{"compound": "orthorhombic dimagnesium tricarbide (Mg₂C₃)", "space_group": "Pnnm", "system": "(001) plane strained biaxially by -3.6%", "method": "PBEsol", "remark": "without LO-TO splitting", "highest zone-center phonon frequency [cm-1]": 1784}
{"compound": "rhombohedral Ge₂Si₃", "space_group": "R3m", "method": "GFN1-xTB (tight binding)", "remark": "without LO-TO splitting", "highest zone-center phonon frequency [cm-1]": 438}
{"compound": "CuIn2PSe2", "space_group": "I-4m2", "method": "BLYP+SOC", "remark": "without LO-TO splitting", "highest zone-center phonon frequency [cm-1]": 279}
{"compound": "Mg2Sc6N", "space_group": "Fm-3m", "method": "HSE06", "remark": "without LO-TO splitting", "highest zone-center phonon frequency [cm-1]": 399}
{"compound": "cubic TiMn₂Ga", "space_group": "Fm3̄m", "system": "(001) plane strained biaxially by -2.4%", "method": "MACE-MPA-0 (machine-learned potential)", "remark": "without LO-TO splitting", "highest zone-center phonon frequency [cm-1]": 255}
{"compound": "rhombohedral HgGa₄Sb₄S", "space_group": "R3m", "system": "lattice parameters set to HgIn₄Sb₄S values", "method": "PBEsol", "remark": "without LO-TO splitting", "highest zone-center phonon frequency [cm-1]": 276}
{"compound": "tetragonal CaGeTe₂", "space_group": "P4/mmm", "method": "PBEsol", "remark": "without LO-TO splitting", "highest zone-center phonon frequency [cm-1]": 207}
{"compound": "Cs2Ti2O5", "space_group": "C2/m", "method": "r2SCAN", "remark": "without LO-TO splitting", "highest zone-center phonon frequency [cm-1]": 885}
{"compound": "tetragonal aluminum orthoarsenate (AlAsO₄)", "space_group": "I4₁md", "method": "r2SCAN", "remark": "without LO-TO splitting", "highest zone-center phonon frequency [cm-1]": 875}
{"compound": "cubic Ag₃AsSe₄", "space_group": "P4̄3m", "method": "PBEsol", "remark": "without LO-TO splitting", "highest zone-center phonon frequency [cm-1]": 219}
{"compound": "tetragonal SrMgSb", "space_group": "I4/mmm", "method": "PET-OMat-S (machine-learned potential)", "remark": "without LO-TO splitting", "highest zone-center phonon frequency [cm-1]": 214}
{"compound": "trigonal InGa₄AlSb₆", "space_group": "P3m1", "method": "r2SCAN", "remark": "without LO-TO splitting", "highest zone-center phonon frequency [cm-1]": 323}
{"compound": "monoclinic KAgAlF₆", "space_group": "C2", "method": "SevenNet-l3i5 (machine-learned potential)", "remark": "doubtful; without LO-TO splitting", "highest zone-center phonon frequency [cm-1]": 514}
{"compound": "orthorhombic Al₄NPAs₂", "space_group": "Amm2", "system": "lattice parameters set to Ga₄NPAs₂ values", "method": "PBEsol", "remark": "without LO-TO splitting", "highest zone-center phonon frequency [cm-1]": 534}
{"compound": "HfCu", "space_group": "P4/nmm", "method": "HSE06", "remark": "without LO-TO splitting", "highest zone-center phonon frequency [cm-1]": 174}
{"compound": "trigonal SrGe₂Se₃", "space_group": "P3̄m1", "method": "PET-OMat-S (machine-learned potential)", "remark": "without LO-TO splitting", "highest zone-center phonon frequency [cm-1]": 180}